ZrAgAl [P-62m, no. 189] | PET-OMAD-S (machine-learned potential) | ΔHf: -0.3 eV/atom
ordered Hf0.5Ti0.5Cr3C2N2 [P-1, no. 2] | PBEsol (remark: doubtful: it relaxed to a cell whose proportions differ from the given one's by over 8%) | density of states N(E) averaged over approximately EF ± 0.4 eV: 0.494 states/eV per atom | HfCr3C2N2–TiCr3C2N2 mixing energy (C2/m endmembers as reference): 6.281 meV/atom
15R-zinc sulfide, C_S (site 4 of 5), dopant: C, 20% | PBEsol (remark: doubtful: the moment doesn't fit the electron count, so bands are partly filled on this k-mesh) | calculated widest band gap in the vicinity of the Fermi level: 1.097 eV | calculated gap between the highest occupied and lowest unoccupied levels: 0.000 eV [measured: undoped ZnS (phase not stated): band gap = 3.6 eV (300 K)]
Sc5CoGa4(110) slab [P4/mmm, no. 123], film 4.5 angstroms in thickness | HSE06 | magnetization M: 0.0 μB per atom
fergusonite yttrium tantalate(110) slab [C2/c, no. 15], film 4.7 angstroms in thickness | HSE06 | valence band maximum below the vacuum level: 7.4 eV
CaCoGa4 [P21/m, no. 11], Al_Co, sublattice concentration 1/4 | HISS | density of states N(E) averaged over approximately EF ± 0.4 eV: 0.285 states/eV per atom
Ta3PbS6 [P63/mcm, no. 193], Va_Ta[0] (site 2 of 2), vs. pure elements, 40 atoms/cell | r2SCAN | formation energy: 4.7 eV
Ti3Ir4In [P4/mmm], neutral In vacancy, 32-atom cell | MS-PBEl | density of states N(E) averaged over approximately EF ± 0.4 eV: 0.520 states/eV per atom
Cu6Zn5Al [Cmmm, no. 65] | r2SCAN+rVV10 | ΔHf: -0.1 eV/atom
Ca5Mg [P4/mmm, no. 123] | HSE06 | calculated energy gap: 0.0 eV
Cu3VSe3S [R3m] | r2SCAN | electron effective mass: 1.66 m₀
Ti2TaMo3(11-20) slab [P3m1, no. 156], film 4.5 angstroms in thickness | HSEsol | density of states N(E) averaged over approximately EF ± 0.2 eV: 1.223 states/eV per atom